Calculations on Bi6O4S5 (I4/mmm) with HSE06 yield a calculated bandgap energy of 1.26 eV. With r²SCAN, we obtain for Pa3Ru6Ga5 intermetallic (Immm) an E_f of -0.38 eV per atom. Calculations on LiSiON (P3m1) with r²SCAN yield an electron density-of-states effective mass of 3.81 m_0, a minimum directional electron effective mass of 0.39 m_0, an electron effective mass in the heaviest direction of 24.8 m_0, a splitting between the lowest and next conduction bands at the conduction band minimum of 3.00 eV, a hole DOS mass of 9.38 m_0 and a smallest principal effective mass of holes of 2.76 m_0. Calculations on tungsten molybdenum oxide (WMoO6) (Pc) with r2SCAN, of the electrons alone, at long wavelengths yield a RI of 2.329 and a refractive index anisotropy (Δn) of 0.349.